At the DFT-HSE06 level, an interstitial As atom (Asᵢ) in MgO (No. 225) (charge -1) shows a minimum principal value of the onsite force-constant tensor Φii of the arsenic atom of 22.0 eV/Å², an on-site force constant of As along the intermediate principal axis of 22.0 eV/Å² and a largest eigenvalue of the on-site force-constant matrix of As of 38.1 eV/Å². At the DFT-r2SCAN level, As replacing O (As_O) in monoclinic HfO₂ (No. 14) (threefold O site, charge +5, As relaxed off the site, like an interstitial beside a vacancy) shows a minimum principal value of the onsite force-constant tensor Φii of the arsenic atom of 17.7 eV/Å², an on-site force constant of As along the intermediate principal axis of 24.1 eV/Å² and a largest eigenvalue of the on-site force-constant matrix of As of 36.6 eV/Å².